At the r²SCAN level, Ag2CuAl in #10 (remark: doubtful) shows an energy per atom referenced to the Cm-ordered phase with 100% unlike pairs of 13.06 meV/atom.